First-principles data

[GGA-PBE] Pd-Au compound PdAu (R-3m), neutral oxygen interstitial (O_{i}), supercell size: 32 atoms, chemical potential limit: Pd-rich (remark: doubtful): ΔEf = 1.3 eV